DFT results

HSE06 run on ZrMoSi in Pnma (remark: doubtful: it includes the strain energy of another functional's geometry) finished: ΔE_f = -0.8 eV per atom
revTPSS run on TiSnSi2O8 in Pmmm finished: average volume per atom = 10 A^3/atom
HSE06 run on CdSnSe2 in P-1, neutral cadmium vacancy (VCd) (site 1 of 2), 24-atom cell, from the pure elements (remark: doubtful: it includes the strain energy of another functional's geometry) finished: energy of formation = 1.1 eV
r2SCAN run on NiAl4(1 1 0) in I4/mmm, 5.9 Å film (remark: doubtful) finished: electronic density of states near the Fermi level (within about 0.2 eV) = 0.453 states/eV per atom